Simulation summary

Q: What does r²SCAN+rVV10 give for Cs2ZnP2Se6 in P-1, triclinic?
A: The elastic modulus c11 is 30.2 GPa, the elastic modulus c12 is 8.4 GPa, the elastic modulus c13 is 7.4 GPa, the elastic modulus c22 is 26.6 GPa, the elastic modulus c23 is 14.8 GPa and the elastic modulus c33 is 53.8 GPa.

Task: estimate the r²SCAN result for Pd3S (palladium sulfide) in Cmcm, orthorhombic.
Answer: elastic modulus c44 39.4 GPa, elastic modulus c55 38.1 GPa and elastic modulus c66 65.3 GPa